First-principles data

Compound & Space group & Theory & Result \\
\hline
ZnGa2GeN4 & Pmn21 & r2SCAN+rVV10 & volume per atom 11.3 Å³ per atom \\
LaPS & Pnma, #62 & r2SCAN, of the electrons alone, at long wavelengths & refractive index n 3.041; birefringence Δn 0.219 \\
Ir3Pt2B & R3m, #160 & r2SCAN meta-GGA & computed bandgap 0.00 eV \\
CsTlI3 & Cmcm, #63 & r2SCAN+rVV10 & minimum plasma frequency over polarization directions 1.17 eV; solar absorptivity of a planar surface 79 %; plasmonic FOM (−Re ε/Im ε) at 633 nm 0.00; reflectivity at 633 nm 24 % \\
In2SbTe & P4/mmm & r2SCAN+rVV10, for the best-conducting or the mean polarisation & lowest plasmon excitation energy (polarization-averaged or polarized along the best-conducting direction) 13.88 eV \\
TiCoIrBe & F-43m, #216 & r2SCAN meta-GGA & transport spin polarisation P_t (negative for minority spin) 0.0 % \\
LiZnNb3O9 & Cc, #9 & r2SCAN meta-GGA & enthalpy of formation -2.67 eV/atom \\
Mn2Be & I4/mcm, #140 & r2SCAN meta-GGA & largest atom-resolved magnetic moment 3.24 μ_B; magnetization 0.00 T; absolute spin polarisation at the Fermi level 0.0 %; lowest energy among non-FM spin configurations, referenced to FM -201.3 meV per magnetic atom \\
Na3Li4Zn3Cl13 & P6_3, #173 & DFT (PBEsol) & enthalpy of formation -1.58 eV/atom \\
SnO & Fm-3, #202 & r2SCAN with independent particles and HSE06's gap & ε_∞ (IPA) 3.21; reciprocal dispersive power 12.2; polarization-dependent absorption edge shift 0.00 eV; linear absorption coefficient at a wavelength of 589 nm 0.00 per μm \\
ThAsF & P4/nmm & r2SCAN meta-GGA & E_hull (compound itself excluded from the hull) 110 meV per atom; DOS at the Fermi level 0.06 per eV per atom \\
KZnBN2 & P4/mmm, #123 & HSE06 hybrid DFT & computed E_g^dir 3.06 eV; volumetric mass density 2.17 g/cc \\